First-principles data

scalar-relativistic LDA run on isolated neutral S–Ba diatomic system, lowest electronic state found, head-on collision, vs. center-of-mass energy (remark: not checked against measurements) finished: closest-approach distance at 1 eV = 1.844 Å, closest-approach distance at 3 eV = 1.781 Å, closest-approach distance at 10 eV = 1.630 Å, closest-approach distance at 30 eV = 1.413 Å, closest-approach distance at 100 eV = 1.128 Å, closest-approach distance at 300 eV = 0.840 Å
scalar-relativistic ωB97M-V run on isolated neutral Li–Xe diatomic system, lowest electronic state found, head-on collision, vs. center-of-mass energy (remark: not checked against measurements) finished: closest-approach distance at 1 eV = 2.174 Å, closest-approach distance at 3 eV = 1.832 Å, closest-approach distance at 10 eV = 1.475 Å, closest-approach distance at 30 eV = 1.136 Å, closest-approach distance at 100 eV = 0.795 Å, closest-approach distance at 300 eV = 0.555 Å
scalar-relativistic r2SCAN run on isolated neutral O–Ta diatomic system, lowest electronic state found, head-on collision, vs. center-of-mass energy (remark: not checked against measurements) finished: closest-approach distance at 300 eV = 0.674 Å, closest-approach distance at 1000 eV = 0.4752 Å, closest-approach distance at 3000 eV = 0.3233 Å
scalar-relativistic CCSD(T) run on isolated neutral Co–Pd diatomic system, lowest electronic state found, head-on collision, vs. center-of-mass energy (remark: not checked against measurements) finished: closest-approach distance at 30 eV = 1.289 Å, closest-approach distance at 100 eV = 1.038 Å, closest-approach distance at 300 eV = 0.814 Å, closest-approach distance at 1000 eV = 0.605 Å, closest-approach distance at 3000 eV = 0.4311 Å
scalar-relativistic LDA run on isolated neutral Ti–Ba diatomic system, lowest electronic state found, head-on collision, vs. center-of-mass energy (remark: not checked against measurements) finished: closest-approach distance at 1000 eV = 0.612 Å, closest-approach distance at 3000 eV = 0.4324 Å
scalar-relativistic Hartree-Fock run on isolated neutral Br–Ta diatomic system, lowest electronic state found, head-on collision, vs. center-of-mass energy (remark: not checked against measurements; lacks spin-orbit coupling, which matters here) finished: closest-approach distance at 1 eV = 1.939 Å, closest-approach distance at 3 eV = 1.861 Å, closest-approach distance at 10 eV = 1.690 Å, closest-approach distance at 30 eV = 1.462 Å, closest-approach distance at 100 eV = 1.176 Å
scalar-relativistic LDA run on isolated neutral Mn–Pd diatomic system, lowest electronic state found, head-on collision, vs. center-of-mass energy (remark: not checked against measurements) finished: closest-approach distance at 1000 eV = 0.600 Å, closest-approach distance at 3000 eV = 0.422 Å
scalar-relativistic r2SCAN run on isolated neutral Br–Y diatomic system, lowest electronic state found, head-on collision, vs. center-of-mass energy (remark: not checked against measurements) finished: closest-approach distance at 1 eV = 1.901 Å, closest-approach distance at 3 eV = 1.835 Å, closest-approach distance at 10 eV = 1.679 Å, closest-approach distance at 30 eV = 1.457 Å, closest-approach distance at 100 eV = 1.150 Å, closest-approach distance at 300 eV = 0.876 Å
scalar-relativistic r2SCAN run on isolated neutral O–Y diatomic system, lowest electronic state found, head-on collision, vs. center-of-mass energy (remark: not checked against measurements) finished: closest-approach distance at 1000 eV = 0.4301 Å, closest-approach distance at 3000 eV = 0.2796 Å
scalar-relativistic ωB97M-V run on isolated neutral Ne–V diatomic system, lowest electronic state found, head-on collision, vs. center-of-mass energy (remark: not checked against measurements) finished: closest-approach distance at 1000 eV = 0.4003 Å, closest-approach distance at 3000 eV = 0.2474 Å
scalar-relativistic PBE0 run on isolated neutral V–Bi diatomic system, lowest electronic state found, head-on collision, vs. center-of-mass energy (remark: not checked against measurements; lacks spin-orbit coupling, which matters here) finished: closest-approach distance at 1 eV = 2.039 Å, closest-approach distance at 3 eV = 1.926 Å, closest-approach distance at 10 eV = 1.716 Å, closest-approach distance at 30 eV = 1.468 Å, closest-approach distance at 100 eV = 1.173 Å, closest-approach distance at 300 eV = 0.901 Å
scalar-relativistic CCSD(T) run on an isolated pair of neutral B atoms, lowest electronic state found, head-on collision, by centre-of-mass energy (remark: not checked against measurements) finished: closest-approach distance at 1 eV = 1.171 Å, closest-approach distance at 3 eV = 1.108 Å, closest-approach distance at 10 eV = 0.968 Å, closest-approach distance at 30 eV = 0.735 Å, closest-approach distance at 100 eV = 0.4679 Å, closest-approach distance at 300 eV = 0.2993 Å